DFT results

Nb<sub>16</sub>N<sub>17</sub> in No. 119 by r²SCAN -> shear modulus 219 GPa, Young's modulus 537 GPa
AgCu<sub>2</sub>O<sub>4</sub> in No. 12 by r²SCANh -> formation energy -0.36 eV/atom
Cs2PrTe2Br in P-3m1 by r²SCAN+rVV10 (remark: 4f moments left out) -> net magnetic moment 0.00 μB/atom
Pd<sub>3</sub>Pt<sub>3</sub>Pb<sub>2</sub>Si in No. 189 by r²SCAN -> density 14.46 g/cm³, energy above competing phases 78 meV/atom, cohesive energy 4.79 eV/atom, states at Fermi level 0.21 per eV per atom
Sr<sub>3</sub>CdSn<sub>12</sub>O<sub>16</sub> in No. 143, (11-20) surface plane by r²SCAN -> surface energy 0.42 J/m2
Fe<sub>5</sub>Al<sub>6</sub> in No. 71 by r²SCAN -> spin polarisation of the current, negative for the minority spin 0.00 %, lowest plasma frequency of any direction 1.61 eV, highest plasma frequency of any direction 2.84 eV, resistivity times mean free path 29.5 10⁻¹⁶ Ω m², resistivity times mean free path, along the best axis 18.4 10⁻¹⁶ Ω m², resistivity times mean free path, along the worst axis 53.3 10⁻¹⁶ Ω m²
Bi<sub>6</sub>MoO<sub>9</sub>Cl<sub>6</sub> in No. 11 by r²SCAN+D4 -> density 7.26 g/cm³, energy above competing phases 10 meV/atom
BaPbTi<sub>2</sub>O<sub>6</sub> in No. 107 by HSEsol -> theoretical band gap 3.13 eV